{"compound": "a single Mg adatom on monolayer MoSe2", "method": "r2SCAN+rVV10", "remark": "this method missed its lab check on barriers", "Ed (hopping, easiest direction) [eV]": 0.092}
{"compound": "perovskite cell of 8 CaTiO3 units with co-substitution of 2 Ca by Ba and 2 Ti by Hf", "system": "single SQS, fully relaxed, space group Cc, pseudocubic a ≤ b ≤ c", "method": "r2SCAN+rVV10", "remark": "not checked against measurements", "lattice constant a [Å]": 3.898, "unit cell parameter b [Å]": 3.898, "c lattice parameter [Å]": 3.961, "formula-unit volume [Å³]": 60.18}
{"compound": "amorphous HfO2 surface at a coverage of 6.7 OH per nm²", "system": "surface O atom (bonded to H and 2 Hf, and to Hf of the adsorbate; 1.1 Å below the adsorbate-free surface's top heavy atom) beside the adsorbed product of the step O-Hf(NEtMe)3* + H2O → O-Hf(NEtMe)2(OH)* + HNEtMe (earlier: Hf(NEtMe)4 binds at O-H and loses NEtMe as HNEtMe), at a coverage of 0.84/nm²", "method": "r2SCAN ΔSCF on r2SCAN+rVV10 geometries", "remark": "its lab check passed, but had no case like this; one small patch, and a learned potential made the glass; the product may have lower forms", "binding energy Eb of the oxygen 1s level with respect to the vacuum level of the surface without adsorbates (calibrated to one measured line) [eV]": 536.73, "binding energy offset of the oxygen 1s photoemission peak from the substrate's own peak [eV]": 2.38, "O 1s XPS shift due to initial-state effects, measured from the substrate's own peak [eV]": 1.44, "relaxation contribution to the O 1s chemical shift with respect to the substrate peak [eV]": 0.94}
{"compound": "hafnium zirconate (HfZrO4)", "space_group": "Pc", "system": "Sc_Hf–Si_Hf complex, polar orthorhombic phase, Hf and Zr in alternate (001) planes, charge 0, spin 1/2, about C1 symmetry, nucleus: O with 1 Si at 1.88 Å, 1 Hf at 2.10 Å and 1 Zr at 2.24 Å, 2.21 Å from the atom with the most spin", "method": "r2SCAN on HSE06 geometries", "remark": "a lower, rearranged state exists", "nuclear quadrupole coupling constant of ¹⁷O [MHz]": -3.21, "atomic spin population (Voronoi partitioning) [electrons]": 0.265}
{"compound": "transition state for diffusion of H into the N-terminated ε-TaN(10-11) surface", "system": "weakest-bound atom of a 9.5 atoms/nm² H adlayer (8 per supercell), between its preferred adsorption site and its preferred subsurface site in the top 2.15 Å, others still adsorbed", "method": "rev-vdW-DF2", "remark": "the highest saddle may be that of a move along the surface; the saddle leads to a state with another adatom moved", "perpendicular height of hydrogen measured from the outermost atoms of the clean surface [Å]": 0.08, "nearest H–N separation [Å]": 1.32, "nearest H–Ta separation [Å]": 1.94, "distance from H to its nearest H neighbor in the adlayer [Å]": 2.75, "Bader charge on H [e]": 0.05}
{"compound": "alpha-aluminum(III) oxide", "space_group": "R-3c", "system": "point defect Ru_i, charge 0, spin 1, about S6 symmetry, nucleus: Al with 6 O at 1.84 to 1.98 Å, 3.69 Å from the atom with the most spin, mean of 6 alike", "method": "HSE", "remark": "the ground state is unsure; the isotropic part lacks core polarization", "isotropic component of the aluminum-27 hyperfine interaction [MHz]": 3.26, "²⁷Al anisotropic hyperfine constant b (A∥ = a + 2b) [MHz]": 0.49}
{"compound": "titanium(III) nitride (TiN)", "space_group": "Fm-3m", "system": "vacancy-assisted scandium migration, on the Ti sublattice, in a pair with one Ti vacancy", "method": "PBEsol on r2SCAN geometries", "remark": "not checked against measurements", "Eb(solute–vacancy), with Eb > 0 for attraction [eV]": 0.02}
{"compound": "bare (0001)-oriented β-Si3N4 surface", "system": "O atom (in OH; bonded to H, and to Si of the surface; donating an H bond to N) of reacted HCOOH (split into OH (on Si) and CHO (on N and Si)), at a coverage of 0.67/nm²", "method": "HSE06 ΔSCF on r2SCAN+rVV10 geometries", "remark": "not checked against measurements; the surface is metastable, as it has a lower form; other products may be lower", "ΔEB(O 1s) referenced to gas-phase HCOOH (O bonded to H and C) [eV]": -3.30}
{"compound": "AbbA–CaaC–AccA–CaaC-stacked 4L GaS", "system": "atomic planes listed from the bottom, A/B/C for anions and a/b/c for cations", "method": "DFT-LDA", "remark": "not checked against measurements", "lattice parameter fixed to that of the isolated monolayer [Å]": 3.532, "potential step (top vacuum minus bottom vacuum) [mV]": 23.2, "2D electric polarization along the upward surface normal [pC/m]": 0.205}
{"compound": "amorphous 2:1:2 indium-gallium-zinc oxide", "system": "In atom (bonded to 4 O at 2.01 to 2.09 Å), quenched, defect-free, sample ID 7", "method": "r2SCAN with semicore states", "remark": "such values missed their lab check, which had only other elements; a learned potential made the glass; the sign means little, as η is near 1", "indium-115 quadrupolar coupling C_Q [MHz]": 179}
{"compound": "bare α-quartz SiO2(0001), closed by siloxane bridges", "system": "band of the symmetric C-H stretch of CH3 bonded to N (2 modes per cell) at the reacting site after the step SiMe3(NMe2) → SiMe3* + NMe2*, 1.4 nm² cell", "method": "r2SCAN+rVV10", "remark": "such values missed their lab check in r2SCAN+rVV10; the product may have lower forms", "harmonic wavenumber of the lowest mode in the band [cm^-1]": 2974, "harmonic vibrational frequency of the band's highest mode [cm^-1]": 2981, "band position in the harmonic approximation with the electric vector perpendicular to the surface [cm^-1]": 2981, "harmonic wavenumber for an electric field parallel to the surface [cm^-1]": 2976}
{"compound": "beta-gallium sesquioxide", "space_group": "C2/m", "system": "point defect Na_Ga, RTA solution at 300 K for 1 × 10²⁰ charge-neutral defects per cm³ on octahedral gallium sites", "method": "HSE06 (partly with r2SCAN force constants) + T-matrix and Boltzmann transport", "remark": "the same calculation in r2SCAN missed its lab check; rough, as an atom is too loosely held to be harmonic", "phonon frequency at 50% cumulative lattice thermal conductivity [THz]": 2.4, "MFP below which phonons contribute 50% of the lattice thermal conductivity [nm]": 26}